amorphous In-Ga-Zn oxide (In:Ga:Zn = 1:2:1), 99 O atoms, defect-free, quenched sample 6 by HSE06 on r2SCAN geometries (remark: such values missed their lab check; a learned potential made the glass) => mean absolute ¹⁷O quadrupolar coupling constant C_Q over all sites 4.52 MHz, site-averaged magnitude of the ¹⁷O NMR quadrupolar coupling C_Q (71 sites with 3 metal atoms in the first coordination shell) 5.19 MHz, site-averaged magnitude of the ¹⁷O NMR quadrupolar coupling C_Q (28 sites with 4 metal atoms in the first coordination shell) 2.84 MHz
amorphous In-Ga-Zn-O (In:Ga:Zn = 1:3:6), 84 O atoms, defect-free, quenched sample 8 by r2SCAN (remark: such values missed their lab check; a learned potential made the glass) => mean absolute ¹⁷O quadrupolar coupling constant C_Q over all sites 3.74 MHz, site-averaged magnitude of the ¹⁷O NMR quadrupolar coupling C_Q (47 sites with 3 metal atoms in the first coordination shell) 4.71 MHz, site-averaged magnitude of the ¹⁷O NMR quadrupolar coupling C_Q (37 sites with 4 metal atoms in the first coordination shell) 2.51 MHz
amorphous Ga-Zn-O with Ga:Zn = 1:2, 84 O atoms, defect-free, quenched sample 4 by r2SCAN (remark: such values missed their lab check; a learned potential made the glass) => mean absolute ¹⁷O quadrupolar coupling constant C_Q over all sites 3.61 MHz, site-averaged magnitude of the ¹⁷O NMR quadrupolar coupling C_Q (39 sites with 3 metal atoms in the first coordination shell) 4.75 MHz, site-averaged magnitude of the ¹⁷O NMR quadrupolar coupling C_Q (45 sites with 4 metal atoms in the first coordination shell) 2.62 MHz
amorphous In-Ga-Zn oxide (In:Ga:Zn = 4:1:1), 102 O atoms, defect-free, quenched sample 5 by HSE06 on r2SCAN geometries (remark: such values missed their lab check; a learned potential made the glass) => mean absolute ¹⁷O quadrupolar coupling constant C_Q over all sites 3.31 MHz, site-averaged magnitude of the ¹⁷O NMR quadrupolar coupling C_Q (37 sites with 3 metal atoms in the first coordination shell) 4.82 MHz, site-averaged magnitude of the ¹⁷O NMR quadrupolar coupling C_Q (61 sites with 4 metal atoms in the first coordination shell) 2.50 MHz, site-averaged magnitude of the ¹⁷O NMR quadrupolar coupling C_Q (4 sites with 5 metal atoms in the first coordination shell) 1.74 MHz